Calculated properties

DFT-PBEsol run on intermetallic RhPt₅Ru₄ (P4/mmm, no. 123) (remark: without LO-TO splitting) finished: highest zone-center phonon = 220 cm-1
MACE-MPA-0 (machine-learned potential) run on palladium indium telluride (Pd₂InTe) (P6̄m2, no. 187) (remark: without LO-TO splitting) finished: highest zone-center phonon = 161 cm-1
MACE-MPA-0 (machine-learned potential) run on intermetallic NbAl₅ (R32, no. 155) (remark: without LO-TO splitting) finished: highest zone-center phonon = 349 cm-1
DFT-PBEsol run on intermetallic Sc₄ZnAuAg₆ (I4mm, no. 107) (remark: without LO-TO splitting) finished: highest zone-center phonon = 240 cm-1
DFT-PBEsol run on barium gold tin arsenide (Ba₂Au₃Sn₄As) (P4̄m2, no. 115) (remark: without LO-TO splitting) finished: highest zone-center phonon = 160 cm-1
DFT-PBEsol run on cesium sodium phosphide (CsNa₂P) (Fm3̄m, no. 225) (remark: without LO-TO splitting) finished: highest zone-center phonon = 141 cm-1
HSE12 run on intermetallic FeNiAl₂ (P4/mmm, no. 123) (remark: without LO-TO splitting) finished: highest zone-center phonon = 428 cm-1
HSE12s run on intermetallic AgZn₅ (F4̄3m, no. 216) (remark: without LO-TO splitting) finished: highest zone-center phonon = 303 cm-1